Calculated properties

* initially bare InP(110), after adsorbing 1.4 Br per nm², 1.47 nm² cell: r2SCAN+rVV10 (remark: from a provisional projection) mean ICOHP per Br–P bond, added Br with 1 P neighbours -5.28 eV, mean ICOBI per Br–P bond, added Br with 1 P neighbors 0.91